{"compound": "bare WC(0001), ending in W", "system": "ordered monolayer of the carboxylic acid C13H26O2 (R-COOH → RCOO* + ½ H2, R = dodecyl), 5.47 × 10¹⁴ molecules/cm², 2 per cell", "method": "BEEF-vdW on rev-vdW-DF2 geometries", "remark": "not checked against measurements", "work function of the uncoated surface [eV]": 5.10}
{"compound": "bare Ir(111) substrate", "system": "ordered monolayer of the amine C4H11N (R-NH2 → RNH2*, R = butyl), 3.93 × 10¹⁴ molecules/cm², 1 per cell", "method": "rev-vdW-DF2", "remark": "not checked against measurements", "work function of the uncoated surface [eV]": 5.78}
{"compound": "bare Re(0001) substrate", "system": "ordered monolayer of the carboxylic acid C9H18O2 (R-COOH → RCOO* + ½ H2, R = octyl), 3.81 × 10¹⁴ molecules/cm², 1 per cell", "method": "optB88-vdW on rev-vdW-DF2 geometries", "remark": "not checked against measurements; noisy by about 0.05 eV", "work function of the uncoated surface [eV]": 5.27}
{"compound": "bare Rh(111) substrate", "system": "ordered monolayer of the alkyne C14H26 (R-C≡CH → RCC* + ½ H2, R = dodecyl), 4.6 × 10¹⁴ molecules/cm², 2 per cell", "method": "optB88-vdW on rev-vdW-DF2 geometries", "remark": "not checked against measurements; noisy by about 0.05 eV", "work function of the uncoated surface [eV]": 5.47}